We ran r2SCAN+rVV10 on a two-dimensional crystal of GeS (germanium monosulfide) (lattice fixed to that of GeSe) and found that its ionization energy is 5.3 eV. We ran PET-OMat-S+D3(BJ) (machine-learned potential) on BeS2SeZn2 (space group P3m1) and found that its elastic stiffness constant C44 is 33.01 GPa, its νH is 0.291, its longitudinal acoustic velocity (polycrystalline average) is 5.434 km/s, its aggregate shear-wave velocity VS is 2.948 km/s and its Debye temperature ΘD from the average sound velocity is 369.5 K. When a two-dimensional crystal of NbS2Se2W (uniaxial ε = +0.5% along the shortest lattice translation) is calculated with GGA-PBE, the near-Fermi-level density of states (DOS, window half-width ≈ 0.2 eV) is 0.491 states/eV per atom. When Cd2S3Zn (space group I-4m2) (biaxial ε∥ = +3%, (001) plane) is calculated with Stillinger-Weber (force field), the strain energy Es is 15.23 meV per atom and the average in-plane stress (tensile positive) is 3.415 GPa. We ran GGA-PBEsol on O8SiTi3 (space group C2/m) (biaxial ε∥ = +1%, (001) plane) and found that its theoretical min. direct gap is 1.378 eV. When ClPW (space group P-6m2) is calculated with PBE+D3(BJ), the ΔEf is 0.0 eV per atom. When HfZrTi2Si4 (space group Pmmm) (at 12 GPa) is calculated with r²SCAN, the longest Hf bond length in the first coordination shell is 2.831 Å and the volume change is -8.032 %. We ran AM05 on CN2Nb3Ta (space group I4mm) (at a pressure of 6 GPa) and found that its near-Fermi-level density of states (DOS, window half-width ≈ 0.2 eV) is 0.443 states/eV per atom. When C3GeSi4 (space group P-43m) is calculated with GGA-PBE, the a is 4.696 Å, the theoretical density is 3.543 g/cm³, the nearest-neighbor distance averaged over all atoms is 2.009 Å, the distance from germanium to the closest atom in its first coordination shell is 2.224 Å and the longest Ge bond length in the first coordination shell is 2.224 Å. We ran PET-OMat-S (machine-learned potential) on Ga2La (space group P6/mmm) (biaxial ε∥ = +1.5%, (0001) plane) (remark: without LO-TO splitting) and found that its highest-frequency Γ mode without LO–TO splitting is 219 cm-1. We ran GGA-PBE on CCu2OV6 (space group P4/mmm) (biaxial ε∥ = +1.5%, (001) plane) and found that its theoretical energy band gap is 0.0 eV. When Hf2O6Zr (space group P-3m1) (at a pressure of 15 GPa) is calculated with RPBE, the theoretical min. direct gap is 3.918 eV.